When Nb₆Si₅ (space group Ibam) is calculated with r2SCAN, the elongation of the equilibrium shape is 1.04, the flatness of the equilibrium shape is 1.08, the share of the equilibrium shape on its main form of face is 19.2 %, the mean surface energy of the equilibrium shape is 2.13 J/m², the formation energy of a 5 nm particle is -0.372 eV per atom and the sphericity of the equilibrium shape is 0.97.

We ran r2SCAN on YCuAs2 (space group P4/nmm) and found that its elongation of the equilibrium shape is 1, its flatness of the equilibrium shape is 1.03, its mean surface energy of the equilibrium shape is 0.938 J/m², its formation energy of a 5 nm particle is -0.791 eV per atom and its sphericity of the equilibrium shape is 0.93.

When ikunolite (Bi₄S₃) is calculated with r²SCAN+D4, the elongation of the equilibrium shape is 1, the flatness of the equilibrium shape is 2.62, the share of the equilibrium shape on its main form of face is 57 %, the mean surface energy of the equilibrium shape is 0.29 J/m², the formation energy of a 5 nm particle is -0.200 eV per atom and the sphericity of the equilibrium shape is 0.78.

We ran r²SCAN+rVV10 on BaMg₁₂ (space group I4/mmm) and found that its elongation of the equilibrium shape is 1, its flatness of the equilibrium shape is 1.079, its share of the equilibrium shape on its main form of face is 19 %, its mean surface energy of the equilibrium shape is 0.82 J/m², its formation energy of a 5 nm particle is 0.115 eV per atom and its sphericity of the equilibrium shape is 0.98.

We ran r²SCAN+rVV10 on GeHg₂Se₄ (space group I-4) (remark: with most of the surface rearranged) and found that its elongation of the equilibrium shape is 1, its flatness of the equilibrium shape is 1.24, its share of the equilibrium shape on its main form of face is 19 %, its mean surface energy of the equilibrium shape is 0.48 J/m², its formation energy of a 5 nm particle is -0.188 eV per atom and its sphericity of the equilibrium shape is 0.95.

When MgGa2GeN4 (space group I-42m) is calculated with r2SCAN, the elongation of the equilibrium shape is 1, the flatness of the equilibrium shape is 1, the share of the equilibrium shape on its main form of face is 63 %, the mean surface energy of the equilibrium shape is 2.019 J/m², the formation energy of a 5 nm particle is -0.478 eV per atom and the sphericity of the equilibrium shape is 0.91.

When anti-Ruddlesden–Popper As₂Ca₄O is calculated with r2SCAN, the elongation of the equilibrium shape is 1, the flatness of the equilibrium shape is 1.14, the share of the equilibrium shape on its main form of face is 39 %, the mean surface energy of the equilibrium shape is 0.76 J/m², the formation energy of a 5 nm particle is -1.810 eV per atom and the sphericity of the equilibrium shape is 0.89.

When Ti3MoB4 (space group Pm) is calculated with r2SCAN, the elongation of the equilibrium shape is 1.03, the flatness of the equilibrium shape is 1.015, the mean surface energy of the equilibrium shape is 3.28 J/m², the formation energy of a 5 nm particle is -0.615 eV per atom and the sphericity of the equilibrium shape is 0.95.

When C₂NZr₆ (space group P4₂/mnm) is calculated with r²SCAN+rVV10, the elongation of the equilibrium shape is 1.17, the flatness of the equilibrium shape is 1, the share of the equilibrium shape on its main form of face is 42 %, the mean surface energy of the equilibrium shape is 2.33 J/m², the formation energy of a 5 nm particle is -0.640 eV per atom and the sphericity of the equilibrium shape is 0.96.

When Ge₂La₆SbTe₃ (space group C2/m) is calculated with r²SCAN+rVV10, the elongation of the equilibrium shape is 1.01, the flatness of the equilibrium shape is 1.024, the share of the equilibrium shape on its main form of face is 65 %, the mean surface energy of the equilibrium shape is 0.69 J/m², the formation energy of a 5 nm particle is -1.374 eV per atom and the sphericity of the equilibrium shape is 0.81.

We ran r2SCAN on Hf₃InN₂ (space group P6₃/mmc) and found that its elongation of the equilibrium shape is 1.13, its flatness of the equilibrium shape is 1, its share of the equilibrium shape on its main form of face is 51 %, its mean surface energy of the equilibrium shape is 1.723 J/m², its formation energy of a 5 nm particle is -1.165 eV per atom and its sphericity of the equilibrium shape is 0.94.

We ran r2SCAN on NiPd2F9 (space group P321) and found that its elongation of the equilibrium shape is 1.09, its flatness of the equilibrium shape is 1, its share of the equilibrium shape on its main form of face is 90 %, its mean surface energy of the equilibrium shape is 0.37 J/m², its formation energy of a 5 nm particle is -1.562 eV per atom and its sphericity of the equilibrium shape is 0.83.